| Formula | Case | Functional | Remark | Minimum energy thermochemically required for the reaction at 0 K [eV] |
|---|---|---|---|---|
| gas-phase electron-impact dissociative ionization CH$_{3}$CHF$_{2}$ + e⁻ → H⁺ + CH$_{3}$CF$_{2}$ + 2e⁻ | parent molecule: 1,1-difluoroethane | r2SCAN-D4//ωB97X-D3(BJ) | - | 17.62 |
| gas-phase dissociative ionization e⁻ + Nb(NtBu)Cl2 → NbCl2⁺ + NtBu + 2 e⁻ | - | B2GP-PLYP-D3(BJ)//ωB97X-D3(BJ) | not checked against measurements | 13.77 |
| gas-phase dissociative ionization e⁻ + Sn(iPr)(NMe2)2 → Sn(NMe2)2 + iPr⁺ + 2 e⁻ | - | ωB97M-V//ωB97X-D3(BJ) | not checked against measurements | 7.89 |
| the gas-phase ion-pair formation e⁻ + NbF5(OH2) → NbF5⁻ + H2O⁺ + e⁻ | - | B2GP-PLYP-D3(BJ)//ωB97X-D3(BJ) | not checked against measurements | 11.43 |
| the gas-phase dissociative electron attachment e⁻ + SiMe2(NHMe) → SiMe2 + NHMe⁻ | - | r2SCAN-D4//ωB97X-D3(BJ) | not checked against measurements | 3.01 |
| gas-phase ion-pair formation e⁻ + ZrMe2 → ZrMe⁺ + CH3⁻ + e⁻ | - | PBE0-D3(BJ)//ωB97X-D3(BJ) | not checked against measurements; a ground state's spin is unsure | 9.23 |
| gas-phase dissociative electron attachment e⁻ + SiH3CH2SiH2Me → CH3SiH2CH2SiH2 + H⁻ | parent molecule: 1,3-disilabutane | r2SCAN-D4//ωB97X-D3(BJ) | not checked against measurements | 3.01 |
| gas-phase dissociative ionization e⁻ + GeCl3(NHtBu) → GeCl3 + NHtBu⁺ (rearranged) + 2 e⁻ | - | PBE0-D3(BJ)//ωB97X-D3(BJ) | not checked against measurements | 8.17 |
| dissociative electron capture by gaseous NbO(OH)3 to give Nb(OH)3⁻ and atomic oxygen | - | CCSD(T)//ωB97X-D3(BJ) | not checked against measurements; spin-contaminated | 7.49 |
| the gas-phase ion-pair formation e⁻ + HfCl4(OMe2) → HfCl4⁻ + Me2O⁺ + e⁻ | - | B2GP-PLYP-D3(BJ)//ωB97X-D3(BJ) | not checked against measurements | 9.58 |
| gas-phase dissociative electron attachment e⁻ + SnH3(NHMe) → SnH3 + NHMe⁻ | - | B2GP-PLYP-D3(BJ)//ωB97X-D3(BJ) | not checked against measurements | 2.46 |
| gas-phase electron-impact dissociative ionization SbHF$_{2}$ + e⁻ → H⁺ + SbF$_{2}$ + 2e⁻ | - | r2SCAN-D4//ωB97X-D3(BJ) | not checked against measurements | 16.23 |
| gas-phase dissociative ionization e⁻ + PHEt → PH + C2H5⁺ + 2 e⁻ | - | CCSD(T)//ωB97X-D3(BJ) | not checked against measurements | 10.80 |
| reaction HNCO(g) + e⁻ → HNC⁺(g) + O⁻(g) + e⁻ | parent molecule: isocyanic acid | PBE0-D3(BJ)//ωB97X-D3(BJ) | not checked against measurements | 16.61 |
| gas-phase dissociative electron attachment e⁻ + SiF4(py) → SiF3(py)⁻ (as loosely held pieces) + F | py: pyridine | r2SCAN-D4//ωB97X-D3(BJ) | not checked against measurements | 4.69 |
| gas-phase dissociative ionization e⁻ + Ga(EtCp) → Ga + EtCp⁺ + 2 e⁻ | - | PBE0-D3(BJ)//ωB97X-D3(BJ) | not checked against measurements; a ground state's spin is unsure | 11.31 |